Calculated properties

transition-state theory on rev-vdW-DF2//r2SCAN+rVV10 gives triethylaluminium adsorbed on a full inhibitor layer of aniline (bound by aniline → C6H6N* + ½ H2; 5.4 per nm²), less one molecule per cell, on clean Cu(111) surface (1.48 nm² supercell) (remark: not checked against measurements; with estimated vibrations) an Arrhenius activation energy E<sub>a</sub>,des for desorption of the intact molecule, T = 250 °C of 0.52 eV, a log10(k<sub>des</sub>/s⁻¹) for molecular desorption at 150 °C of 11.3 and a log10(k<sub>des</sub>/s⁻¹) for molecular desorption at 250 °C of 12.5.

optB88-vdW//r2SCAN+rVV10 predicts that tricarbonyl(trimethylenemethane)ruthenium adsorbed on a full inhibitor layer of butyltrihydroxysilane (bound by Si(nBu)(OH)3 → SiC4H11O3* + ½ H2; 5.1 per nm²) on bare Ru(0001) (1.57 nm² cell) (remark: not checked against measurements) has an adsorption energy for molecular (undissociated) adsorption, negative if favourable of -0.54 eV.